Simulation summary

Cs<sub>3</sub>Cl<sub>2</sub>Br (#187) by PET-MAD-S 1.6 (machine-learned potential) -> compression modulus 14 GPa
Ti<sub>3</sub>Se<sub>2</sub>O<sub>4</sub> (#5) by MACE-MPA-0 (machine-learned potential) -> frequency of the lowest Γ-point optical mode (negative values denote imaginary frequencies) -27.46 cm-1